crystal & case & functional & remark & E$_B$(Ru 3d5/2) (E$_F$ = 0, calibrated to one experimental line) [eV] & Ru 3d5/2 CLS relative to the substrate component [eV] \\
\hline
adsorbate-free Ru(0001) & Ru atom (bonded to H and 6 C, and to 3 Ru of the surface) of intact adsorbed RuCp2, coverage 0.99 per nm² & PBEsol ΔSCF on r2SCAN+rVV10 geometries & its lab check passed, but had no case like this; partly dissociated, with a bond stretched by over 18%; less sure for a transition metal in a compound & 279.88 & -0.11 \\